r²SCAN on r²SCAN+rVV10 geometries predicts that an unsupported 4-cation-layer HfO2 (110) slab cleaved from the monoclinic P21/c phase (bare surfaces) (remark: not checked against measurements) has a surface energy (mean of both faces) of 1.6 J/m², an energy relative to the bulk monoclinic (P21/c) phase of 941.6 meV per cation and a magnitude of the difference between its faces' vacuum levels of 0.00 eV.
r²SCAN+rVV10 predicts that an unsupported slab model of β-Ga2O3(010) built from 10 cation layers of the C2/m crystal (ε_∥ = +2% (biaxial), both faces clean, (hkl) in the 12.2 × 3.0 × 5.8 Å setting) (remark: not checked against measurements) has a surface energy (mean of both faces, relative to the equally strained crystal) of 1.7 J/m², an energy relative to the bulk β (C2/m) phase without strain of 416.4 meV per cation, an energy of the equally strained crystal that it was cut from relative to the bulk β (C2/m) phase without strain of 25.8 meV per cation and a magnitude of the difference between its faces' vacuum levels of 0.00 eV.
LDA on r²SCAN+rVV10 geometries gives an unsupported 8-cation-layer ZrO2 (110) slab cleaved from the monoclinic P21/c phase (O → 2 F substitution, 3 per 39 Å² on each side) (remark: not checked against measurements) a surface energy (mean of both faces, relative to the crystal and free HF and H2O at 0 K) of -0.9 J/m², an energy relative to the bulk monoclinic (P21/c) phase and free HF and H2O at 0 K of -257.7 meV per cation, an energy change from the bare film (per O replaced by 2 F, taking up HF and giving off H2O, negative if favorable) of -1.941 eV and a magnitude of the difference between its faces' vacuum levels of 0.00 eV.
r²SCAN+rVV10 on rescaled PBEsol geometries predicts that a (557)-oriented surface of aluminum (Al) (space group Fm-3m) (unreconstructed (111) vicinal) (remark: not checked against measurements) has a surface energy of 1.2 J/m². Measurements on Al (Fm-3m) find a mean surface energy of 1.14 J/m² (at 23-32% of melting temperature, possibly oxidized surface, void annealing).
LDA on r²SCAN+rVV10 geometries predicts that a free-standing (001) film of 6 cation layers cut from θ (C2/m) Al2O3 (indexed on a 11.8 × 2.9 × 5.6 Å cell, 2×1 cell, with 2 HCl taken up on each face per 34 Å² cell) (remark: not checked against measurements) has a surface energy (mean of both faces, relative to the crystal and free HCl at 0 K) of -0.2 J/m², an energy relative to the bulk α (corundum, R-3c) phase and free HCl at 0 K of 85.1 meV per cation, an energy of the crystal that it was cut from relative to the bulk α (corundum, R-3c) phase of 127.8 meV per cation and an energy change from the bare film (per HCl taken up, negative if favorable) of -3.072 eV.
r²SCAN+rVV10 gives the 8-cation-layer free-standing (10-10) slab of hexagonal wurtzite GaN (P63mc) (bare surfaces) (remark: not checked against measurements) a surface energy (mean of both faces) of 2.1 J/m², an energy relative to the bulk wurtzite (P63mc) phase of 270.1 meV per cation and a magnitude of the difference between its faces' vacuum levels of 0.00 eV.
LDA on r²SCAN+rVV10 geometries predicts that anatase TiO2 (100) (bulk I41/amd, free-standing slab, 8 cation layers) (2×1 surface unit cell, area 72 Å², NH3 adsorbed on both sides, 2 on each) (remark: not checked against measurements) has a surface energy (mean of both faces, relative to the crystal and free NH3 at 0 K) of 0.5 J/m² and an energy change from the bare film (per NH3 taken up, negative if favorable) of -1.013 eV.
r²SCAN on r²SCAN+rVV10 geometries gives a free-standing (112) film of 16 cation layers cut from tetragonal (P42/nmc) Hf0.5Zr0.5O2 (indexed on a 3.6 × 3.6 × 5.2 Å cell, Hf and Zr in alternate planes, bare) (remark: not checked against measurements; it may have no barrier to the lower form; only metastable) a surface energy (mean of both faces) of 1.7 J/m², an energy relative to the bulk monoclinic (P21/c) phase of 352.0 meV per cation and a magnitude of the difference between its faces' vacuum levels of 0.01 eV.